monoclinic Er1 Rb2 Tb1 Te4 (P2/m) by r²SCAN+rVV10 => mean atoms-in-molecules (AIM) charge on Rb 0.77 e, mean atoms-in-molecules (AIM) charge on Tb 1.79 e, mean atoms-in-molecules (AIM) charge on Er 1.81 e, mean atoms-in-molecules (AIM) charge on Te -1.29 e